Cs2ZnCl3F2 (space group Amm2, no. 38) by optB88-vdW (remark: doubtful: the cell and its end members may not have kept one structure) => excess enthalpy over a mechanical mixture of P4/mmm Cs2ZnF5 and P4/mmm Cs2ZnCl5 -17.50 meV per atom